First-principles data

PbO2 (Pnma, no. 62) | r²SCAN+rVV10 | K0: 52 GPa [lab value: bulk modulus = 225 GPa (PbCl2 type)]